First-principles data

When atomic Ni adsorbed on Ni-terminated δ-Ni2Si(100) (axes b < a < c) precovered with 5.7 CO per nm² (A = 1.05 nm²) is calculated with rev-vdW-DF2, the shortest Ni–Si bond length between adsorbate and surface is 2.29 Å and the minimum Ni(ads)-Ni(surf) bond distance is 2.39 Å.